DFT results

Al₂O₃/Al₀.₂₅Ga₀.₇₅N(0001), O atom (bonded to 4 Al at 1.83 to 1.98 Å; 2.4 Å from the defect's centre; 2.7 Å into the amorphous Al2O3 from the interface at the Ga face (0001) of Al0.25Ga0.75N) at an O vacancy with added F (charge +1; 0.8 Å into the amorphous Al2O3 from the interface at the Ga face (0001) of Al0.25Ga0.75N) in a stack
functional: PBEsol ΔSCF on HSE06 geometries
remark: atoms' shifts narrowly missed their lab check; one small model of the interface; the glass has partly ordered
core-level O 1s binding-energy shift (relative to the mean line inside the amorphous Al2O3 without the defect): 1.28 eV
initial-state part of the O 1s shift (relative to the mean line inside the amorphous Al2O3 without the defect): 1.20 eV
final-state (screening) part of the O 1s shift (relative to the mean line inside the amorphous Al2O3 without the defect): 0.08 eV

amorphous HfO2 on amorphous InGaZn4O7, O atom (bonded to 1 Zn at 1.99 Å and 3 In at 2.13 to 2.40 Å; 4.7 Å from the defect's centre; 4.4 Å into the amorphous InGaZn4O7 from the interface) at an O vacancy with added NH (charge 0; 1.2 Å into the amorphous InGaZn4O7 from the interface) in a stack
functional: HSE06 ΔSCF
remark: atoms' shifts narrowly missed their lab check; one small model of the interface
core-level O 1s binding-energy shift (relative to the mean line inside the amorphous InGaZn4O7 without the defect): -0.06 eV

zircon-type HfSiO₄, P_Si–Y_Hf pair, charge -2, atom: O with 1 P at 1.57 Å, 1 Y at 2.25 Å and 1 Hf at 2.26 Å, 1.5 Å from the defect
functional: HSE06 ΔSCF on r²SCAN geometries
remark: such values missed their lab check
core-level O 1s binding-energy shift (relative to the perfect crystal): -0.55 eV

amorphous Ga-Zn-O with Ga:Zn = 2:1, O atom (neighbours Ga at 1.81 Å (which has 4 O), Ga at 1.92 Å (4 O), Zn at 2.05 Å (3 O); 2.45 Å from the defect) at interstitial H (charge -1; as H on metal; nearest metals Zn at 1.6 Å, Ga at 1.9 Å, Ga at 2.9 Å, Ga at 2.9 Å and Ga at 3.0 Å)
functional: HSE06 ΔSCF on r²SCAN geometries
remark: not checked against measurements; a learned potential made the glass; usually not the lowest form at this charge; without the cell's charged background, about 0.2 eV higher per unit of positive charge
core-level O 1s binding-energy shift (relative to its element's mean in the defect-free film): -0.89 eV

monoclinic HfO2 in P21/c, Si on Hf's site next to Ta on Hf's site, charge -1, atom: O with 1 Ta at 2.02 Å and 2 Hf at 2.10 to 2.12 Å, 2.0 Å from the defect
functional: r²SCAN ΔSCF
remark: such values missed their lab check
core-level O 1s binding-energy shift (relative to the same site in the perfect crystal): -0.65 eV
core-level O 1s binding-energy shift (relative to the mean over O's sites in the perfect crystal): -0.40 eV
initial-state part of the O 1s shift (relative to the same site in the perfect crystal): -0.40 eV
final-state (screening) part of the O 1s shift (relative to the same site in the perfect crystal): -0.25 eV

alpha-SnO in P4/nmm, In on Sn's site next to a vacancy of O, charge -1, atom: O with 3 Sn at 2.17 to 2.19 Å and 1 In at 2.38 Å, 2.4 Å from the defect
functional: HSE06 ΔSCF on r²SCAN geometries
remark: such values missed their lab check
core-level O 1s binding-energy shift (relative to the perfect crystal): -0.35 eV

amorphous mixed oxide of indium, gallium and zinc in the atomic proportions 2:3:1, O atom (neighbours Ga at 1.86 Å (which has 4 O), Ga at 2.06 Å (6 O), In at 2.20 Å (5 O), In at 2.23 Å (5 O)), defect-free, melt-quenched sample 4
functional: LAK ΔSCF on r²SCAN geometries
remark: not checked against measurements; a learned potential made the glass
core-level O 1s binding-energy shift (relative to its element's mean in the defect-free film): 0.58 eV

am-InGaZnO₄, O atom (neighbours Ga at 1.77 Å (which has 4 O), Ga at 1.82 Å (4 O); 3.6 Å from the defect) at an O vacancy with one H 2.1 Å away (charge -1; as H on metal; the missing O was bonded to 1 Ga and 2 Zn; the metals nearest to the vacant site are Zn at 1.4 Å, Ga at 1.6 Å, Zn at 2.8 Å, Zn at 3.4 Å and Zn at 3.6 Å)
functional: LAK ΔSCF on r²SCAN geometries
remark: not checked against measurements; a learned potential made the glass; metals trap two of the electrons, and in HSE06 such forms are almost never as stable as charge +1; without the cell's charged background, about 0.2 eV higher per unit of positive charge
core-level O 1s binding-energy shift (relative to its element's mean in the defect-free film): -0.15 eV